First-principles data

| crystal | symmetry | case | functional | remark | result |
|---|---|---|---|---|---|
| BaSrNiWO6 | F-43m | wavelength: 589 | HSE06 with independent particles, at long wavelengths | - | static refractive index (HSE06, independent-particle approximation) 2.11; HSE06 independent-particle birefringence in the long-wavelength limit 0.000 |
| Ba2Ti11O24 | P1, no. 1 | - | r²SCAN | - | D_calc 4.37 g/cm^3; formation energy ΔEcp relative to the most competing phases 29 meV atom⁻¹; atomization energy per atom 6.68 eV/atom |
| Cd3BeSe4 | P-43m, no. 215 | - | r²SCAN+rVV10 | - | D_calc 5.48 g/cm^3; formation energy ΔEcp relative to the most competing phases 37 meV atom⁻¹; atomization energy per atom 3.08 eV/atom |
| PbGeS2 | P21/c | - | r²SCAN+rVV10 | - | rigidity modulus 20 GPa; Young's modulus of elasticity 50 GPa |
| ZrTaP | Pnma, no. 62 | - | r²SCAN | - | calculated energy band gap 0.00 eV |
| GdNiSb2 | P4/nmm | - | r²SCAN | - | volume 22.6 Å³/atom |
| K3Nd(PO4)2 | P21/m, no. 11 | - | r²SCAN | 4f moments left out | magnetic moment per atom 0.00 Bohr magnetons per atom |
| Ga3SiCN3 | Pmn21, no. 31 | - | r²SCAN | - | CB to CB+1 separation ΔE at the CBM k-point 1.73 eV; minimum splitting between the top two valence bands near the VBM 0.01 eV; hole effective mass in the lightest direction 0.66 m0; highest hole effective mass in any crystal direction 19.4 m0; energy separation between the VBM and the opposite-spin valence band edge 0.00 eV; energy separation between the highest and second-highest valence bands at the VBM k-point 0.03 eV |
| Ca2Ni12As7 | P-6, no. 174 | - | r²SCAN | - | volume 13.6 Å³/atom |
| C15 ZrMo2 | - | - | r²SCAN | +3.41 eV and +3.14 eV on other faces | E_ads(C) − E_ads(O) (r2SCAN) 3.58 eV |
| MgHg2CdSe4 | I-42m | interstitial Cu | the study of a defect (r²SCAN+rVV10, against HSE06's band edges) | - | mid-gap defect formation energy in the most favourable chemical-potential limit 0.31 eV; energy to form the interstitial from its elemental reservoir at a mid-gap Fermi level 0.31 eV |
| hexagonal FeInO3 | P63/mmc | - | r²SCAN+U | - | formation energy from the elements -1.81 eV/atom |
| SrCuScTe3 | Cmcm | (011) surface | r²SCAN | - | surface energy γ 0.35 J/m^2 |
| ilmenite-type zinc metagermanate | R-3, no. 148 | - | DD-RSH-CAM with spin-orbit coupling | - | calculated Eg^dir − Eg (DD-RSH-CAM) 0.18 eV |
| Sn5Te7 | C2/m, no. 12 | (101) surface plane | r²SCAN+rVV10 | - | surface energy γ 0.29 J/m^2 |
| Be8Sn7CAs12P4 | P1, no. 1 | - | r²SCANh | - | volume 20.5 Å³/atom |